Computed values

formula & symmetry & system & theory & γ$_{surf}$ [J/m²] \\
\hline
Sr$_3$PtBi$_2$ & Pnma & (013) facet & r²SCAN+rVV10 & 0.6 \\